DFT results

| crystal | space group | case | experiment | functional | remark | result |
|---|---|---|---|---|---|---|
| Ti3Au on amorphous HfSiO4 | - | - | - | r²SCAN | a learned potential made the glass; this method failed a lab check: effective work function on HfO₂ | effective gate work function φ_m,eff 4.034 eV |
| B2 TiTc(100) on an orthorhombic BaH₂(100) substrate | - | - | - | r²SCAN+rVV10 with HSE06 band edges | this method failed a lab check: a barrier's change between two metals on one substrate | φ_Bn 1.27 eV; φ_Bp 2.61 eV |
| P63/mmc RhTe(10-10) on Pm-3m KMgF3(110) | - | - | - | r²SCAN+rVV10 | this method failed a lab check: work of separation | ideal work of separation (W_sep) 0.37 J m-2 |
| film of cubic SrN₂O₆(100) on cubic Cu₃TaSe₄(100) | - | - | - | r²SCAN+rVV10 | - | minimum distance across the interface d_min 1.93 Å |
| Sr(111)/Mo₂C(111) | - | - | - | r²SCAN+rVV10 | - | separation work 2.14 J m-2; equilibrium wetting angle θ_eq 0 °; interfacial distance 1.92 Å |
| ScNiSi/Ge(111) stack | - | - | - | r²SCAN | - | specific interfacial energy 0.04 J m-2 |
| I4mm BaSrTi2O6(100) [perovskite (110)] on Fm-3m Rb2S(110) | - | - | - | r²SCAN+rVV10 with HSE06 band edges | - | valence band offset of BaSrTi₂O₆ with respect to Rb₂S -1.13 eV; conduction band offset of BaSrTi₂O₆ with respect to Rb₂S -0.79 eV |
| Ti₄P₃/4H-SiC(0001) stack | - | - | - | r²SCAN | - | specific interfacial energy 2.02 J m-2 |
| tetragonal AgInS₂(103)/chalcopyrite CuAlTe₂(103) | - | - | - | r²SCAN+rVV10 with dielectric-dependent hybrid r²SCAN band edges | not checked against measurements | valence band offset of AgInS₂ with respect to CuAlTe₂ -0.98 eV; conduction band offset of AgInS₂ with respect to CuAlTe₂ -1.46 eV |
| film of cubic ZrB₁₂(100) on 4H SiC(112̄0) | - | - | - | r²SCAN+rVV10 | - | minimum distance across the interface d_min 1.60 Å; interfacial dipole shift -0.25 eV |
| CaTiO₃/LaAlO₃ heterojunction, (001) orientation, at the in-plane lattice constant of LSAT | - | - | - | a dielectric-dependent hybrid with spin–orbit coupling | - | valence band offset of CaTiO₃ with respect to LaAlO₃ 0.091 eV; calculated E_g(CaTiO₃) 3.886 eV; calculated E_g(LaAlO₃) 5.449 eV |
| Sr₀.₅Pb₀.₅ZrO₃/PbHfO₃ heterojunction, (001) orientation, at the in-plane lattice constant of Ba₀.₅Ca₀.₅SnO₃ | - | - | - | a dielectric-dependent hybrid with spin–orbit coupling | this method failed a lab check: barrier for electrons | conduction band offset of PbHfO₃ with respect to Sr₀.₅Pb₀.₅ZrO₃ -0.766 eV |
| film of tetragonal MgF₂(101) on fcc Rh(111) | - | - | - | r²SCAN+rVV10 | an idealized interface; this method failed its lab check | inverse interfacial capacitance density in the optical limit 0.4 m²/F; added EOT (electronic response only) 0.1 Å |
| cubic CdS(111)A/rhombohedral InSe(0001) | - | - | - | r²SCAN+rVV10 with HSE06 band edges | - | valence band offset of CdS with respect to InSe 0.27 eV; conduction band offset of CdS with respect to InSe 1.25 eV |
| film of bcc Nb(110) on half-Heusler ThNiSn(110) | - | - | - | r²SCAN+rVV10 | - | minimum distance across the interface d_min 2.58 Å; interfacial dipole shift 1.30 eV |
| Ga/AlSb(001) stack | - | - | - | r²SCAN with HSE06 band edges | this method failed a lab check: a barrier's change between two contacts on one III–V crystal; this method failed a lab check: a barrier's change between two nitrides or other such compounds on Si or Ge | φ_Bn 1.13 eV; φ_Bp 0.44 eV |
| Ir(111) on SiO2(100) (rutile structure) | - | - | - | r²SCAN+rVV10 | this method failed a lab check: a work of adhesion's change between two substrates | separation work 0.40 J m-2; interfacial work of adhesion (bounded above by 2γ of the metal) 0.40 J m-2; equilibrium wetting angle θ_eq 150 ° |
| P in place of Ge or Si at the interface of Si0.5Ge0.5 on Si(111) | - | 1.95×10¹⁴ per cm² | - | r²SCAN | the alloy is an ordered stand-in | energy at the Ge site in bulk Si₀.₅Ge₀.₅ relative to the main interface site 0.12 eV |
| GaSb/InAs₀.₈₇₅Sb₀.₁₂₅ heterojunction, (001) orientation, at the in-plane lattice constant of GaSb | - | - | - | HSE06 with spin–orbit coupling | - | conduction band offset of InAs₀.₈₇₅Sb₀.₁₂₅ with respect to GaSb -0.870 eV; valence band offset of GaSb with respect to InAs₀.₈₇₅Sb₀.₁₂₅ 0.416 eV; calculated E_g(GaSb) 0.589 eV; calculated E_g(InAs₀.₈₇₅Sb₀.₁₂₅) 0.135 eV |
| Ti₂AlC/Si(110) stack | - | - | - | r²SCAN with HSE06 band edges | this method failed its lab check | φ_Bn 0.35 eV; φ_Bp 0.77 eV |
| P4/nmm SrHBr(001) on I-42d ZnSnAs2(100) | - | - | - | r²SCAN+rVV10 | - | ideal work of separation (W_sep) 0.34 J m-2; minimum distance across the interface d_min 2.91 Å; interfacial dipole shift 0.13 eV |
| Ga2O3 | R-3c | - | band gap = 5.1 eV (α, corundum) | HSE06 | - | calculated band gap E_g with spin–orbit coupling (SOC) 4.66 eV |
| a-Ga₀.₆Y₀.₄O₁.₂₉N₀.₁₄ on 4H-SiC | - | - | - | r²SCAN with hybrid band edges | a learned potential made the glass; this method failed a lab check: barrier for electrons | conduction band offset of Ga₀.₆Y₀.₄O₁.₂₉N₀.₁₄ with respect to 4H-SiC -0.138 eV |
| tetragonal AlInP₂(001) [zincblende (100)]/cubic BaS(100) | - | - | - | r²SCAN+rVV10 with HSE06 band edges | - | valence band offset of AlInP₂ with respect to BaS 1.00 eV; conduction band offset of AlInP₂ with respect to BaS 0.12 eV |